When the ligand transfer F* + TiCl4 → Cl* + TiFCl3, which hands Cl to a top Hf atom (originally bonded to 5 F and 3 O; already with 2 Cl in place of as many F; already 2.8 Å from its original site) on HfO2(-111) (monoclinic, fluorinated surface, 18.3 F/nm²) (1.31 nm² cell) is calculated with rev-vdW-DF2//r²SCAN+rVV10 (remark: not checked against measurements; includes a rearrangement after desorption; the starting surface has a lower form; the surface is metastable, as it has a lower form), the desorption energy of the volatile product is -0.42 eV.

We ran r²SCAN ΔSCF on r²SCAN+rVV10 geometries on a Zr atom (bonded to 4 Cl, and to 2 N of the surface) of intact adsorbed ZrCl4 on clean GaN(10-10) surface (coverage 1.01 per nm²) (remark: not checked against measurements; less sure for a transition metal in a compound) and found that its Zr 3d5/2 CLS in the initial-state approximation, relative to Zr bonded to 4 Cl in an isolated ZrCl4 molecule is -0.16 eV.

When the reaction Si-Si + H2S → Si-SH + H-Si of one molecule with one Si-Si bond in amorphous hydrogenated silicon with 10 at.% hydrogen content (simulated as H12Si108) (at one 2.36 Å bond picked as typical, with the attacked Si bonded to 4 Si, and the leaving Si to 4 Si at angles of 88°, 102° and 111° to the bond) is calculated with rev-vdW-DF2 on r²SCAN+rVV10 geometries (remark: not checked against measurements; a learned potential made the glass; other bonds change too; some cells of the glass have a lower form), the initial-state energy (molecule next to the bond) referenced to the free gas and the bare glass is 2.04 eV.

When the reaction O-H* + SiMe(OMe)3 → O-SiMe(OMe)2* + MeOH (first ligand exchange) on α-Al2O3(0001) hydroxylated to 15.3 bridging OH/nm² (1.37 nm² cell) is calculated with r²SCAN+rVV10, the highest occupied level of the slab relative to the vacuum level before the reaction is -5.57 eV, the slab LUMO energy relative to vacuum before the reaction step is -0.60 eV, the energy of the slab's highest occupied state with respect to vacuum after reaction and desorption of any gaseous byproduct is -5.39 eV and the post-reaction slab LUMO (vs. vacuum, any volatile product removed) is -0.47 eV.

We ran rev-vdW-DF2 on the band of the symmetric C-H stretch of CH3 bonded to Si (3 modes per cell) at the reacting site before the step O-SiMe3* + SiCl4 → O-SiCl3* + SiMe3Cl (earlier: SiMe3(NMe2) binds at O-H and loses NMe2 as HNMe2) on hydroxylated (101) face of α-cristobalite SiO2 with 4.9 OH nm⁻² present as single silanols (1.6 nm² cell) (remark: such values missed their lab check in r2SCAN+rVV10) and found that its intensity-weighted ⟨ν̃_harm⟩ is 2931 cm^-1.

We ran harmonic transition-state theory on rev-vdW-DF2 on the reaction Co(tmeda)Cl2* → Co(CH3N(CH2)CH2CH2N(CH3)CH3)Cl2* + H* on Co/Si-terminated CoSi(100) precovered with 14.1 Si per nm² (1.56 nm² cell, tmeda: tetramethylethylenediamine) (remark: this method missed its lab check on clean surfaces' barriers; the surface itself rearranges; may be too fast, as any rise to the separated fragments isn't counted) and found that its log10 γ at 300 °C, γ = reaction probability per gas-surface collision is -0.6.

We ran r²SCAN + transition-state theory with r²SCAN vibrations on V_{Si} in tungsten silicide [I4/mmm, no. 139] (remark: this method missed its lab check on diffusion in compounds) and found that its base-10 logarithm of the c-axis defect diffusivity in cm²/s at 300 °C is -12.9.

When an O atom (bonded to 3 Ga; 2.63 Å from the defect) at interstitial H (charge -1; as H on metal; nearest metals Ga at 1.6 Å, Ga at 2.1 Å, In at 2.9 Å, Ga at 3.0 Å and Ga at 3.0 Å) in amorphous In-Ga oxide (In:Ga = 1:5) is calculated with HSE06 on r²SCAN geometries (remark: such values missed their lab check; a learned potential made the glass; usually not the lowest form at this charge), the ¹⁷O QCC (C_Q) is 5.77 MHz.

We ran r²SCAN on missing O atom near the interface of amorphous ZrO2 with amorphous SiO2 (1.3 Å into the amorphous ZrO2 from interface 2, at a site bonded to 3 Zr) (remark: one site in one model; a metastable level in HSE06; the glass itself may hold the carrier; the same calculation in HSE06 missed its lab check) and found that its (+1/0) charge transition level above the a-ZrO2 VBM is 3.06 eV.

When the reaction Hf(N(CH3)2)Cp(NH)* + H* → HfCp(NH)* + HN(CH3)2* on Hf/N-terminated HfN(100) is calculated with optB88-vdW//rev-vdW-DF2 (remark: this method puts whole depositions too far uphill), the ΔE of reaction with adsorbates at infinite separation is 1.34 eV.

When Au_{Ga} in gallium monoarsenide (in its lowest form at each charge) is calculated with DD-r²SCAN, the (-/2-) thermodynamic transition level above the valence band edge is 0.76 eV, the pressure coefficient of the (-1/-2) transition level relative to the valence band maximum is 12 meV/GPa and the linear pressure coefficient of E_CBM − ε(-1/-2) is 102 meV/GPa.

When the reactant complex (RC) for the ligand-exchange reaction SiH3OCH3 + AlH3 → SiH4 + AlH2(CH3O) in the gas phase (singlet) is calculated with r²SCAN-D4//ωB97X-D3(BJ) (remark: not checked against measurements), the H(298 K) − ΣH(free reactants, 298 K) is -90.5 kJ mol⁻¹.

We ran optB88-vdW//rev-vdW-DF2 on the reaction Ir(EtCp)(chd)* → Ir(EtCp)* + chd* on Ir(100) (chd: 1,3-cyclohexadiene) (remark: the same calculation in rev-vdW-DF2 missed its lab check; an adsorbed state has a lower form, perhaps behind a barrier; a much lower path may exist; DFT didn't follow the whole path) and found that its activation energy from the adsorbed reactant is 2.63 eV.

When ZrI4* + AlCl2* → AlCl2I* + ZrI3* on the Al-terminated D023 ZrAl3(110) surface is calculated with optB88-vdW//rev-vdW-DF2 (remark: the same calculation in rev-vdW-DF2 missed its lab check), the activation energy relative to the separately adsorbed reactants is 0.38 eV.

We ran RPBE on rescaled r²SCAN geometries on an added bromine atom in amorphous Ta2N (in one cell, at the highest saddle of the easiest endless path, with nearby atoms Ta 2.53, Ta 2.59, Ta 2.61, Ta 2.64, Ta 2.72, Ta 2.78, Ta 2.84 Å away, without zero-point energy) (remark: not checked against measurements; a cell of the glass isn't fully settled; the settled glass's own saddles weren't calculated, which makes the barrier unsure; for H in metallic glasses such barriers are mostly above the measured ones; a learned potential made the glass) and found that its overall activation barrier per atom for permeation from Br2 in the gas phase is 3.99 eV.

We ran HSE06 on Mo_{In}-V_{In} in c-diindium trioxide (charge +1, spin 1/2, on the In site with 6 O at a mean 2.18 Å and the In site with 6 O at a mean 2.19 Å, about C1 symmetry, nucleus: In with 6 O at 2.11 to 2.27 Å, 2.22 Å from the atom with the most spin) (remark: this charge is never the stable one; the sign means little, as η is near 1) and found that its CQ(¹¹⁵In) is 188 MHz and its EFG asymmetry parameter η is 0.98.